DFT results

Mg5Rh in C2/m by r2SCAN (remark: metallic, and in good metals electrons carry most of the heat) => Pugh's ratio B/G 1.56, speed of sound (longitudinal) 5.42 km/s, transverse sound velocity 3.18 km/s, average elastic wave velocity vm 3.53 km/s, Debye temperature 391 K, glass limit of κ_lat 0.91 W/(m·K)
orthorhombic ScZrCu6 in Pmm2 by r2SCAN (remark: metallic, and in good metals electrons carry most of the heat) => Pugh's ratio B/G 3.33, speed of sound (longitudinal) 4.91 km/s, transverse sound velocity 2.27 km/s, average elastic wave velocity vm 2.56 km/s, Debye temperature 316 K, glass limit of κ_lat 0.90 W/(m·K)
MnPd2 in C2/m by r2SCAN (remark: metallic, and in good metals electrons carry most of the heat) => Pugh's ratio B/G 2.56, speed of sound (longitudinal) 4.82 km/s, transverse sound velocity 2.44 km/s, average elastic wave velocity vm 2.74 km/s, Debye temperature 331 K, glass limit of κ_lat 0.89 W/(m·K)
tetragonal niobium oxytribromide in P-421m by r²SCAN+rVV10 => Pugh's ratio B/G 1.61, speed of sound (longitudinal) 2.71 km/s, transverse sound velocity 1.58 km/s, average elastic wave velocity vm 1.75 km/s, Debye temperature 176 K, glass limit of κ_lat 0.37 W/(m·K)